Calculated properties

a free-standing (101) film of 8 cation layers cut from polar orthorhombic (Pca21) Hf0.5Zr0.5O2, polar axis c, Hf and Zr in alternate planes, 1×2 cell, with 3 × (F⁻ added on the positive face and O replaced by F on the negative face) per 74 Å² cell / r2SCAN+rVV10 (remark: not checked against measurements; includes the effect of the field from its faces' net charge) / excess stress per face along the cell's 5.04 Å edge (positive if tensile): 1.07 N/m / excess stress per face perpendicular to the cell's 5.04 Å edge (positive if tensile): 3.75 N/m / magnitude of the shear excess stress per face along the cell's 5.04 Å edge: 1.03 N/m